DFT results

SevenNet-0 (machine-learned potential) gives ScRbO2 (space group P4/nmm, no. 129) (under an applied pressure of 3 GPa) a H − H(P63/mmc) of 44.52 meV/atom. DFT-PBEsol gives AlGaInBAsN3 (space group P1, no. 1) a S-wave velocity of the polycrystalline material of 3.655 km/s and a Debye temperature ΘD from the average sound velocity of 522.1 K.